Calculations on HfZrS (C2/m) with HSE06 yield a calculated bandgap energy of 0.00 eV.

Calculations on Ga1 Si2 Y2 (Immm, No. 71) with r²SCAN yield an avg. Im ε_inter for λ from 800 to 2500 nm of 24.